When a (100) slab of Hf1 Mg1 Zn1 (thickness ~8 Å, In replacing the outermost Mg atoms) is calculated with DFT (PBEsol), the average nearest-neighbor distance is 2.860 Å, the vertical height h between the lowest and highest atoms is 7.041 Å and the nearest-neighbour distance from a substitution site to the rest of the slab is 2.888 Å.
When the (100) tetragonal Co1 Fe1 Ni3 surface (I4mm, no. 107) (t_film = 6.1 Å) is calculated with r2SCAN meta-GGA, the average nearest-neighbor distance is 2.381 Å, the film thickness measured between the outermost atomic centers is 4.776 Å and the min. internuclear distance is 2.313 Å.
We ran r2SCAN meta-GGA on the (100) surface of Ta2Si (I4/mcm) (15.3 Å film) and found that its average nearest-neighbor distance is 2.587 Å, its film thickness measured between the outermost atomic centers is 13.68 Å and its min. internuclear distance is 2.522 Å.
When the (010) monoclinic Co2 Ga3 La3 surface (C2/m, no. 12) (t_film = 10.9 Å) is calculated with r2SCAN meta-GGA, the average nearest-neighbor distance is 2.526 Å, the film thickness measured between the outermost atomic centers is 9.408 Å and the min. internuclear distance is 2.183 Å.
When the (101̄0) hexagonal Au1 Ge2 In3 Sr3 surface (P6̄2m, no. 189) (t_film = 19.6 Å) is calculated with r2SCAN meta-GGA, the average nearest-neighbor distance is 2.985 Å, the film thickness measured between the outermost atomic centers is 18.58 Å and the min. internuclear distance is 2.785 Å.
We ran r2SCAN meta-GGA on the (100) surface of Cu2AlTeSe2 (Cmc21) (5.9 Å film) and found that its average nearest-neighbor distance is 2.359 Å, its film thickness measured between the outermost atomic centers is 4.230 Å and its min. internuclear distance is 2.311 Å.
We ran HSE06 hybrid DFT on the (010) surface of GaAl2As2Sb (Imm2) (6.2 Å film) and found that its average nearest-neighbor distance is 2.488 Å, its film thickness measured between the outermost atomic centers is 4.578 Å and its min. internuclear distance is 2.446 Å.
We ran r2SCAN meta-GGA on the (111) cubic As1 Ni2 surface (Fm3̄m, no. 225) (t_film = 9.3 Å) and found that its average nearest-neighbor distance is 2.274 Å, its film thickness measured between the outermost atomic centers is 6.839 Å and its min. internuclear distance is 2.237 Å.
We ran r2SCAN meta-GGA on the (100) tetragonal As1 Sn1 surface (I4mm, no. 107) (t_film = 5.9 Å) and found that its average nearest-neighbor distance is 2.672 Å, its film thickness measured between the outermost atomic centers is 3.779 Å and its min. internuclear distance is 2.656 Å.
We ran r2SCAN+D3(BJ) on a two-dimensional (2D) nanosheet of monoclinic Hf2 S8 Sn1 Ti1 (C2/m, no. 12) (number of layers: 2) and found that its average nearest-neighbor distance is 2.486 Å, its vertical height h between the lowest and highest atoms is 9.033 Å and its average layer-to-layer distance is 5.899 Å.
When the (001) orthorhombic Ag1 Pd6 Zn2 surface (Fmmm, no. 69) (t_film = 12.0 Å) is calculated with r2SCAN meta-GGA, the average nearest-neighbor distance is 2.651 Å, the film thickness measured between the outermost atomic centers is 10.29 Å and the min. internuclear distance is 2.645 Å.
When the (001) tetragonal Mg3 Zr4 surface (I4/mmm, no. 139) (t_film = 16.9 Å) is calculated with r2SCAN meta-GGA, the average nearest-neighbor distance is 3.079 Å, the film thickness measured between the outermost atomic centers is 14.35 Å and the min. internuclear distance is 3.079 Å.
We ran DFT (PBEsol) on a (101) film of RhSn2 (about 11 Å thick, with Ge for the outermost Sn) and found that its average nearest-neighbor distance is 2.655 Å, its vertical height h between the lowest and highest atoms is 8.528 Å and its nearest-neighbour distance from a substitution site to the rest of the slab is 2.581 Å.
When the (100) orthorhombic Al1 As5 Ga4 surface (Imm2, no. 44) (t_film = 8.1 Å) is calculated with r2SCAN meta-GGA, the average nearest-neighbor distance is 2.433 Å, the film thickness measured between the outermost atomic centers is 6.518 Å and the min. internuclear distance is 2.419 Å.
When the (112̄0) hexagonal Ag1 C2 Nb4 Sn1 surface (P6̄m2, no. 187) (t_film = 7.9 Å) is calculated with r2SCAN meta-GGA, the average nearest-neighbor distance is 2.294 Å, the film thickness measured between the outermost atomic centers is 7.157 Å and the min. internuclear distance is 2.050 Å.
We ran r2SCAN meta-GGA on the (11-20) surface of BaTlAs (P3m1) (6.9 Å film) and found that its average nearest-neighbor distance is 2.962 Å, its film thickness measured between the outermost atomic centers is 4.797 Å and its min. internuclear distance is 2.811 Å.